DFT results

ordered Ga₀.₅Al₀.₅Te₀.₃₇₅Se₀.₁₂₅S₀.₅ in P3m1, under uniaxial strain of -3% in the [11-20] direction
functional: HSE06+D3
volume: 25.5 Å³ per atom

FeCoPt2Ni2 in P-6m2, at 6 GPa
functional: r2SCAN meta-GGA
volume: 12.3 Å³ per atom